Simulation summary

## the gas-phase ion-pair formation e⁻ + NFBr2 → NFBr⁺ + Br⁻ + e⁻
PBE0-D3(BJ)//ωB97X-D3(BJ) results
remark: not checked against measurements
thermodynamic energy threshold E_thr at 0 K: 8.28 eV

## gas-phase dissociative ionization e⁻ + MoCl4(PMe3)2 → MoCl4(PMe3)⁺ + PMe3 + 2 e⁻
PBE0-D3(BJ)//ωB97X-D3(BJ) results
remark: not checked against measurements
thermodynamic energy threshold E_thr at 0 K: 9.35 eV

## gas-phase dissociative electron attachment e⁻ + Te(tBu) → Te + tBu⁻
ωB97M-V//ωB97X-D3(BJ) results
remark: not checked against measurements
thermodynamic energy threshold E_thr at 0 K: 2.12 eV

## electron-induced dipolar dissociation of gaseous IrF(NH2) into F⁻ and Ir(NH2)⁺
CCSD(T)//ωB97X-D3(BJ) results
remark: not checked against measurements; a ground state's spin is unsure
thermodynamic energy threshold E_thr at 0 K: 9.54 eV

## electron-induced dipolar dissociation of gaseous TiOF2 into F⁻ and TiOF⁺
PBE0-D3(BJ)//ωB97X-D3(BJ) results
remark: not checked against measurements
thermodynamic energy threshold E_thr at 0 K: 10.86 eV

## gas-phase dissociative electron attachment e⁻ + Hmmp → CH3OCH2C(CH3)2⁻ (as loosely held pieces) + OH, parent molecule: 1-methoxy-2-methyl-2-propanol
B2GP-PLYP-D3(BJ)//ωB97X-D3(BJ) results
remark: not checked against measurements
thermodynamic energy threshold E_thr at 0 K: 2.93 eV

## the gas-phase ion-pair formation e⁻ + SiMeI2 → SiMeI⁺ + I⁻ + e⁻
CCSD(T)//ωB97X-D3(BJ) results
remark: not checked against measurements
thermodynamic energy threshold E_thr at 0 K: 7.21 eV

## dissociative electron ionisation of an isolated SbCl2 molecule into SbCl⁺, atomic chlorine and 2 outgoing electrons
CCSD(T)//ωB97X-D3(BJ) results
remark: not checked against measurements
thermodynamic energy threshold E_thr at 0 K: 11.52 eV